At the GGA-PBEsol level, a (11-20) slab of hexagonal ZnSnN2 (zinc tin nitride) [P-6m2] (7.3 Å film) shows a DOS within ~0.2 eV of E_F of 0.253 states/eV per atom.